DFT results

When the reaction O-H* + Ru(EtCp)2 → O-Ru(EtCp)* + EtCpH (Ru(EtCp)2 = bis(ethylcyclopentadienyl)ruthenium) at a full inhibitor layer of dichlorodimethylsilane (bound by SiMe2Cl2 + H* → SiC2H6Cl* + HCl; 2.8 per nm²), less one molecule per cell, on a-SiO2 with an OH site density of 4.1 sites/nm² (1.45 nm² surface unit cell, gas-phase pressure of 10 Pa) is calculated with transition-state theory on rev-vdW-DF2//r²SCAN+rVV10 (remark: not checked against measurements; one patch of a glass that a learned potential made; the slab has a lower form; with estimated vibrations), the log₁₀ of the net reaction rate per surface site (s⁻¹) at 150 °C, side reactions ignored is -24.6, the log₁₀ of the net reaction rate per surface site (s⁻¹) at 250 °C, side reactions ignored is -20.6 and the log₁₀ of the net reaction rate per surface site (s⁻¹) at 350 °C, side reactions ignored is -17.8.
When the reaction HfCp(NMe2)3 → C11H22HfN3* + H* (by C-H scission; HfCp(NMe2)3 = (cyclopentadienyl)tris(dimethylamido)hafnium) at a full inhibitor layer of N,N-dimethylaniline (bound by PhNMe2 → C8H10N* + ½ H2; 1.9 per nm²), less one molecule per cell, on bare Ru(0001) (1.57 nm² cell, gas at 10 Pa) is calculated with transition-state theory on r²SCAN+rVV10 (remark: not checked against measurements; assumes that the H is carried off; with estimated vibrations), the log₁₀ of the net reaction rate per surface site (s⁻¹) at 150 °C, side reactions ignored is 4.1, the log₁₀ of the net reaction rate per surface site (s⁻¹) at 250 °C, side reactions ignored is 4.1 and the log₁₀ of the net reaction rate per surface site (s⁻¹) at 350 °C, side reactions ignored is 4.0.